Simulation summary

Mn3As(001) slab [Cmcm], Mn3As-terminated, with Mn3As beneath by r²SCAN => surface formation energy 1.15 J/m²
SrAl2S4 [Cccm], (010) surface, ending in half a plane of Sr over S, from the bulk band edges by HSE => electron affinity 0.12 eV
chalcopyrite cadmium silicon diarsenide(101) slab, terminated by half a plane of As, with Cd beneath, from the bulk band edges by r²SCAN => electron affinity 3.65 eV [experiment: CdSiAs2 (chalcopyrite, I-42d): electron affinity = 3.85 eV]
V3AsN [Cmcm] by r²SCAN => first-neighbor distance r(V–N) 1.92 angstrom, first-neighbor distance r(V–As) 2.56 angstrom